DFT results

Crystal	Symmetry	Method	Result
CsH2SI	Pmma	r2SCAN+rVV10	formation energy -0.8 eV/atom
Mg5PdCu4	P4/mmm	r2SCAN meta-GGA	electric field gradient Vzz at Pd 1.61 ×10²¹ V/m²; EFG asymmetry parameter η at the Pd site 0.00; magnitude of the Pd quadrupole coupling constant 25.7 MHz; highest zero-field quadrupole resonance frequency of the Pd nuclei 7.72 MHz
Li4MnW3O12	P2	r2SCAN+U	hole mass 4° off [101] 3.5 mₑ; mh* along b 11 mₑ; hole mass 5° off [10−1] 49 mₑ
Na3LaPu2Se6	C2/m	r2SCAN+rVV10	μ_Pu 4.82 Bohr magnetons
Na2PtSe3	C2/m	r2SCAN meta-GGA	shortest Pt–Se bond length 2.53 angstrom; shortest Na–Se bond length 2.84 angstrom
Sr2InIrO6	P2_1/c	r2SCAN meta-GGA	conduction-band effective mass 4.60 mₑ
CaIrPN	P4/nmm	r2SCAN meta-GGA	VLT (10 nm film) 62 %; width of the hyperbolic frequency range 0.25 eV; average interband dielectric loss factor ε″ over the 800–2500 nm band 0.88
Sr4Ca3Au2	C2/m	r2SCAN meta-GGA	compression modulus 20 GPa